First-principles data

Q: What does GGA-PBEsol give for manganese substituting for nickel (site 4 of 4) in NiRuSi (Pm) (1 in every 8 substituted)?
A: The density of states within about 0.4 eV of the Fermi energy is 0.706 states/eV per atom, the spin polarisation of the electronic states near the Fermi level is -0.02 %, the total magnetic moment per cell is 3.167 Bohr magnetons and the maximum atom-resolved spin moment is 2.582 Bohr magnetons.

Q: What does TPSS give for a neutral molybdenum-site vacancy in MoReS$_{2}$Te$_{2}$ (Imm2) (24 atoms per supercell)?
A: The density of states within about 0.4 eV of the Fermi energy is 0.434 states/eV per atom.

Task: estimate the GGA-PBEsol result for a neutral Li interstitial in CuO (P42/mmc) (32-atom cell).
Answer: density of states within about 0.4 eV of the Fermi energy 0.563 states/eV per atom

Q: What does GGA-PBE give for neutral vanadium on the magnesium site in BrMgPV (P4/mmm) (32 atoms per supercell) (remark: doubtful)?
A: The density of states within about 0.4 eV of the Fermi energy is 0.653 states/eV per atom and the spin polarisation of the electronic states near the Fermi level is 13.10 %.

Task: estimate the r²SCAN result for SnGe2Sb2Te6 (Cm).
Answer: density of states within about 0.4 eV of the Fermi energy 0.166 states/eV per atom

Task: estimate the GGA-PBE result for Pb substituting for Al (4-fold site) in CaInAl2As (P3m1) (1 in 12).
Answer: density of states within about 0.4 eV of the Fermi energy 0.396 states/eV per atom

Q: What does GGA-PBEsol give for gallium substituting for iridium in rutile iridium(IV) oxide (12.5% Ga doping, +0.75% biaxial strain in the (001) plane) (remark: doubtful: the average over energy may be far from the value at the Fermi level itself, and can even change the other way)?
A: The density of states within about 0.4 eV of the Fermi energy is 0.456 states/eV per atom.

Q: What does GGA-PBE give for Cu$_{4}$PtY (F$\bar{4}$3m)?
A: The density of states within about 0.4 eV of the Fermi energy is 0.484 states/eV per atom.

Task: estimate the GGA-PBE result for gallium substituting for aluminum in Al$_{2}$NiRu (Fm$\bar{3}$m) (1 in every 16 substituted).
Answer: density of states within about 0.4 eV of the Fermi energy 0.366 states/eV per atom

Q: What does r2SCAN+rVV10 give for HfTaTe4 (P-3m1)?
A: The density of states within about 0.4 eV of the Fermi energy is 0.411 states/eV per atom.

Q: What does DFT-LDA give for CsCl-type HgLi (Pm$\bar{3}$m)?
A: The density of states within about 0.4 eV of the Fermi energy is 0.316 states/eV per atom.

Q: What does GFN1-xTB (tight binding) give for NbS$_{4}$W (P$\bar{6}$m2)?
A: The density of states within about 0.4 eV of the Fermi energy is 0.491 states/eV per atom.